Simulation summary

CuAu-ordered GaAlAs2, Ge_Ga, an ordered alloy; DD-RSH-CAM (remark: not converged with the cell's size; a lower state may be missing; a charge may not be stable; this method missed its lab check on levels); zero-phonon line for hole capture in charge state 0 1.75 eV; lattice relaxation energy for hole capture by the 0 charge state 0.22 eV; mean phonon energy of the q → q + 1 hole-capture transition with q = 0 28 meV; lower bound on the electron–phonon coupling strength (Huang–Rhys S) for hole capture at defect charge 0 7.8; classical hole capture barrier (q = 0) 2.70 eV; peak photon energy emitted if hole capture by the 0 charge state is radiative 1.53 eV